Computed values

Calculations on SrAlSnH (P3m1) with perturbation theory for phonon-assisted absorption (PBEsol, moved to HSE06's band edges) yield a phonon-assisted absorption coefficient just above the gap of 215.5 per cm and a phonon-assisted absorption coefficient 0.2 eV above the gap at 10 K of 82.4 per cm.
With perturbation theory for phonon-assisted absorption (PBEsol, moved to HSE06's band edges), we obtain for SrBeBiH (P3m1) a phonon-assisted absorption coefficient just above the gap of 246.3 per cm and a phonon-assisted absorption coefficient 0.2 eV above the gap at 10 K of 106.5 per cm.